Task: estimate the PBE result for cubic WS3 in #221 (remark: doubtful).
Answer: relative energy E_rel (reference: P6/mmm structure) 44.01 meV/atom